1. orthorhombic Tl2PdSe2 (space group Cmc2_1, No. 36): HSE06 calculated minimum vertical gap between the valence and conduction bands 1.06 eV
2. Cd3FeSe4 (space group Pmm2): HSE06 calculated VBM–CBM gap 1.78 eV
3. Ta3VB8 (space group P6/mmm): r2SCAN density 10.72 g/cm^3, decomposition energy (negative if stable) 54 meV atom⁻¹, cohesion energy 7.21 eV atom⁻¹, density of states at the Fermi level 0.34 per eV per atom
4. Ga4As4H4IBr3 (space group Pm): r2SCAN+rVV10 magnetic moment per atom 0.00 Bohr magnetons per atom
5. Tm11S14 (space group C2/m): r2SCAN modulus of rigidity 42 GPa, E 108 GPa
6. orthorhombic CsSnON (space group Pbca, No. 61): r2SCAN calculated VBM–CBM gap 1.58 eV
7. rhombohedral NaScS2 (space group R-3m, No. 166), temperature: 300, grain: 20: r2SCAN+rVV10 maximum directional lattice thermal conductivity at 300 K from the Boltzmann transport equation with r2SCAN 9.15 W/m-K, κ_L (avg., isotopically pure, 300 K, r2SCAN-BTE) 7.41 W/m-K, τ_4ph⁻¹/τ_tot⁻¹ for heat-carrying modes (r2SCAN-BTE, T = 300 K) 14.0 %, cutoff MFP giving half of the total lattice thermal conductivity at 300 K by the BTE with the r2SCAN meta-GGA 14.3 nm, r2SCAN-BTE κ_l ∥ a at 300 K 9.15 W/m-K, κ_L along b at 300 K (r2SCAN, phonon BTE) 9.15 W/m-K
8. monoclinic Sc2OSe2 (space group C2/m, No. 12): r2SCAN+rVV10 magnetic moment per atom 0.00 Bohr magnetons per atom